Calculated properties

Q: What does harmonic transition-state theory on optB88-vdW//rev-vdW-DF2 give for Si2H6* dissociating to SiH3SiH2* + H* on Ir(111) at 2.5 Me-amd/nm² (1.61 nm² cell, Me-amd: N,N'-dimethylacetamidinate) (remark: the same calculation in rev-vdW-DF2 missed its lab check on clean surfaces' barriers; a bond is so stretched that an adsorbate may be little more than its pieces; the saddle is mainly another motion than the bond's breaking; further bonds break past the saddle)?
A: The log₁₀(k_−1/s⁻¹), reverse step, per site with θ = 1 for each reacting adsorbate, T = 300 °C is -6.8.

Task: estimate the harmonic transition-state theory on RPBE//rev-vdW-DF2 result for the reaction SiCl* → Cl* + Si* on Ru/Si-terminated CsCl-type RuSi(110) precovered with 6.2 P per nm² (0.97 nm² cell) (remark: the surface itself rearranges; the barrier may be too high, as the path starts above the reactants' lowest state).
Answer: log₁₀(k_−1/s⁻¹), reverse step, per site with θ = 1 for each reacting adsorbate, T = 300 °C 13.0

Q: What does harmonic transition-state theory on r2SCAN+rVV10//rev-vdW-DF2 give for the reaction Ru(PhEt)* → Ru(cyclo[C(CHCH3)CHCHCHCHCH])* + H* on Ru(0001) (PhEt: ethylbenzene) (remark: the same calculation in rev-vdW-DF2 missed its lab check on barriers; an adsorbate's ring lies on the surface, and has nearly left its metal)?
A: The log₁₀(k_−1/s⁻¹), reverse step, per site with θ = 1 for each reacting adsorbate, T = 300 °C is 0.1.

Task: estimate the harmonic transition-state theory on rev-vdW-DF2 result for the decomposition of chemisorbed or physisorbed CHNH to surface-bound CNH and H on Si/Ti-terminated Ti5Si3(0001) (remark: this method missed its lab check on barriers; the program warned about an electronic state; an adsorbed atom has sunk below the surface; the barrier may be too low, as DFT didn't follow the whole path).
Answer: log₁₀(k_−1/s⁻¹), reverse step, per site with θ = 1 for each reacting adsorbate, T = 300 °C -4.3

Q: What does harmonic transition-state theory on RPBE//rev-vdW-DF2 give for the reaction Si3H8* → SiH3SiHSiH3* + H* on Si-terminated CoSi2(111) precovered with 3.6 CO per nm² (1.12 nm² cell) (remark: an adsorbed state may be short-lived)?
A: The log₁₀(k_−1/s⁻¹), reverse step, per site with θ = 1 for each reacting adsorbate, T = 300 °C is 5.0.

Q: What does harmonic transition-state theory on rev-vdW-DF2 give for the reaction Ni(tmeda)(C2H4)Cl* → Ni(tmeda)Cl* + C2H4* on Al-terminated NiAl(100) (tmeda: tetramethylethylenediamine) (remark: this method missed its lab check on barriers; an earlier saddle may be higher; further bonds break past the saddle)?
A: The log₁₀(k_−1/s⁻¹), reverse step, per site with θ = 1 for each reacting adsorbate, T = 300 °C is -3.8.

Task: estimate the harmonic transition-state theory on optB88-vdW//rev-vdW-DF2 result for the reaction HCOOH* + F* → HCOO* + HF* on Rh(111) precovered with 9.9 F per nm² (1.01 nm² cell) (remark: the same calculation in rev-vdW-DF2 missed its lab check on clean surfaces' barriers; an adsorbed state may be short-lived; only an estimate, as no saddle converged).
Answer: log₁₀(k_−1/s⁻¹), reverse step, per site with θ = 1 for each reacting adsorbate, T = 300 °C 2.1

Task: estimate the harmonic transition-state theory on optB88-vdW//rev-vdW-DF2 result for the reaction Cu(cyclo[CH2CH2CHCHCH2CHCHCH])(hfac)* → Cu(hfac)* + cyclo[CH2CH2CHCHCH2CHCHCH]* on Al/Cu-terminated θ-CuAl2(101) (hfac: hexafluoroacetylacetonate) (remark: the same calculation in rev-vdW-DF2 missed its lab check on barriers).
Answer: log₁₀(k_−1/s⁻¹), reverse step, per site with θ = 1 for each reacting adsorbate, T = 300 °C 7.1

Q: What does harmonic transition-state theory on optB88-vdW//rev-vdW-DF2 give for the surface reaction MoBr(ads) → Mo(ads) + Br(ads) on tetragonal MoSi2(112) (Si-terminated, O precoverage 12.1 nm⁻²) (1.24 nm² cell) (remark: the same calculation in rev-vdW-DF2 missed its lab check on clean surfaces' barriers; the surface itself rearranges; the layer rearranges into a higher form than its reference, and a lower one may exist; an adsorbed atom has sunk below the surface; the layer has a lower arrangement that the search missed; may include a further rebuilding of the surface)?
A: The log₁₀(k_−1/s⁻¹), reverse step, per site with θ = 1 for each reacting adsorbate, T = 300 °C is 4.9.

Q: What does harmonic transition-state theory on optB88-vdW//rev-vdW-DF2 give for the reaction Al(CH3)3* → Al(CH3)2* + CH3* on Al/Sc-terminated Al3Sc(111) precovered with 2.5 Me-amd per nm² (2.03 nm² cell, Me-amd: N,N'-dimethylacetamidinate) (remark: the same calculation in rev-vdW-DF2 missed its lab check on clean surfaces' barriers; the barrier may be too high, as the path starts above the reactants' lowest state; the surface itself rearranges; the layer rearranges into a higher form than its reference, and a lower one may exist)?
A: The log₁₀(k_−1/s⁻¹), reverse step, per site with θ = 1 for each reacting adsorbate, T = 300 °C is 4.7 and the log10 of the unblocked reaction probability per gas-surface encounter at 300 °C (no blocking by the layer) is -2.3.

Task: estimate the harmonic transition-state theory on RPBE//rev-vdW-DF2 result for the reaction ScCp3* → ScCp2* + (Cp)* on Sc/Si-terminated ScSi(010) (axes c < a < b) (remark: only an estimate, as no saddle converged).
Answer: log₁₀(k_−1/s⁻¹), reverse step, per site with θ = 1 for each reacting adsorbate, T = 300 °C 3.3 and log10 of the reaction probability per incident gas molecule at 300 °C -4.2

Q: What does harmonic transition-state theory on r2SCAN+rVV10//rev-vdW-DF2 give for the reaction SiH2I2* → SiHI2* + H* on Ni-terminated δ-Ni2Si(100) (axes b < a < c) precovered with 5.7 Cl per nm² (1.05 nm² cell) (remark: the same calculation in rev-vdW-DF2 missed its lab check on clean surfaces' barriers)?
A: The log₁₀(k_−1/s⁻¹), reverse step, per site with θ = 1 for each reacting adsorbate, T = 300 °C is 6.0 and the log10 of the unblocked reaction probability per gas-surface encounter at 300 °C (no blocking by the layer) is 0.0.

Q: What does harmonic transition-state theory on RPBE//rev-vdW-DF2 give for the reaction Mo(PhEt)2* → Mo(PhEt)* + PhEt* on Mo(111) (PhEt: ethylbenzene)?
A: The log₁₀(k_−1/s⁻¹), reverse step, per site with θ = 1 for each reacting adsorbate, T = 300 °C is -16.1 and the log10 of the reaction probability per incident gas molecule at 300 °C is -7.7.

Q: What does harmonic transition-state theory on RPBE//rev-vdW-DF2 give for the dissociation of adsorbed SiH2F into adsorbed SiHF and H on Ni/Si-terminated NiSi(010) (b < a < c setting) (remark: the saddle has no imaginary mode on a rigid slab; the barrier may be too low, as DFT didn't follow the whole path)?
A: The log₁₀(k_−1/s⁻¹), reverse step, per site with θ = 1 for each reacting adsorbate, T = 300 °C is 6.7.

Q: What does harmonic transition-state theory on r2SCAN+rVV10//rev-vdW-DF2 give for the reaction C6H6* → cyclo[CCHCHCHCHCH]* + H* on Si-terminated Mo3Si(110) precovered with 17.7 Si per nm² (1.35 nm² cell) (remark: the same calculation in rev-vdW-DF2 missed its lab check on clean surfaces' barriers; the surface itself rearranges; the layer rearranges into a lower form than its reference; the search may have missed a lower arrangement of the layer)?
A: The log₁₀(k_−1/s⁻¹), reverse step, per site with θ = 1 for each reacting adsorbate, T = 300 °C is 1.4.

Q: What does harmonic transition-state theory on r2SCAN+rVV10//rev-vdW-DF2 give for the SiH3Cl* → SiH3* + Cl* step on Co/Si-terminated CoSi(100) carrying 3.2 preadsorbed N,N'-dimethylacetamidinate (Me-amd) ligands per nm² (1.56 nm² cell, Me-amd: N,N'-dimethylacetamidinate) (remark: the same calculation in rev-vdW-DF2 missed its lab check on clean surfaces' barriers; the layer rearranges into a lower form than its reference; the layer has a lower arrangement that the search missed; the slab's lower magnetic state isn't used)?
A: The log₁₀(k_−1/s⁻¹), reverse step, per site with θ = 1 for each reacting adsorbate, T = 300 °C is -0.1.

Q: What does harmonic transition-state theory on optB88-vdW//rev-vdW-DF2 give for Al(N(CH3)2)2(EtCp)_ads → Al(N(CH3)2)(EtCp)_ads + N(CH3)2_ads on the Al-terminated Ni2Al3 (10-11) surface (remark: the same calculation in rev-vdW-DF2 missed its lab check on barriers; the barrier may be far too high, as the path may not begin at the reactant's lowest pose)?
A: The log₁₀(k_−1/s⁻¹), reverse step, per site with θ = 1 for each reacting adsorbate, T = 300 °C is 3.2 and the log10 of the reaction probability per incident gas molecule at 300 °C is 0.0.

Task: estimate the harmonic transition-state theory on RPBE//rev-vdW-DF2 result for the reaction RuH(PF3)* → Ru(PF3)* + H* on Al/Ru-terminated RuAl(110) (remark: the barrier may be far too high, as the path may not begin at the reactant's lowest pose).
Answer: log₁₀(k_−1/s⁻¹), reverse step, per site with θ = 1 for each reacting adsorbate, T = 300 °C 10.9

Q: What does harmonic transition-state theory on optB88-vdW//rev-vdW-DF2 give for the reaction Ta((CH3)3CN)(N(CH3)2)* → Ta(N(CH3)2)* + (CH3)3CN* on Al-terminated Al3Ta(110) precovered with 17.2 Al per nm² (1.4 nm² cell) (remark: the same calculation in rev-vdW-DF2 missed its lab check on clean surfaces' barriers; the surface itself rearranges; an adsorbed state may be short-lived; the barrier may be too high, as the path starts above the reactants' lowest state; the saddle has no imaginary mode on a rigid slab; a lower path, on which other bonds change too, may exist)?
A: The log₁₀(k_−1/s⁻¹), reverse step, per site with θ = 1 for each reacting adsorbate, T = 300 °C is 2.3.

Q: What does harmonic transition-state theory on r2SCAN+rVV10//rev-vdW-DF2 give for the reaction Mo(NH3)(CO)5* → Mo(CO)5* + NH3* on Mo/N-terminated β-Mo2N(001) (remark: the same calculation in rev-vdW-DF2 missed its lab check on barriers; the program warned about an electronic state; only an estimate, as no saddle converged; further bonds break past the saddle)?
A: The log₁₀(k_−1/s⁻¹), reverse step, per site with θ = 1 for each reacting adsorbate, T = 300 °C is -4.4.

Q: What does harmonic transition-state theory on RPBE//rev-vdW-DF2 give for the reaction Ta((CH3)3CN)(N(CH3)2)3(NH3)* → Ta((CH3)3CN)(HN(CH3)2)(N(CH3)2)2(NH2)* on N-terminated ε-TaN(10-11) (remark: further bonds break past the saddle)?
A: The common logarithm of the rate constant of the back reaction in s⁻¹ at 300 °C is 1.9.